{"formula": "the gas-phase oxidative addition Ir(acac)(cod) + CH3CH2I → Ir(C2H5)(acac)(cod)I", "case": "acac: acetylacetonate, cod: 1,5-cyclooctadiene", "xc": "ωB97X-D3(BJ)", "Hirshfeld atomic charge on iridium in reactant 1 [e]": 0.20, "C–I bond length (reacting bond, second reactant) [Å]": 2.13, "C–I Mayer bond order in the second reactant (reacting bond)": 1.03, "reaction-site C charge in the second reactant from Hirshfeld population analysis [e]": -0.08}
{"formula": "the gas-phase oxidative addition Ir(MeCp) + GeH4 → IrH(GeH3)(MeCp)", "xc": "ωB97X-D3(BJ)", "Hirshfeld atomic charge on iridium in reactant 1 [e]": 0.03, "Ge–H bond length (reacting bond, second reactant) [Å]": 1.53, "Ge–H Mayer bond order in the second reactant (reacting bond)": 0.96, "charge on the germanium centre in the second reactant by Hirshfeld partitioning [e]": 0.24}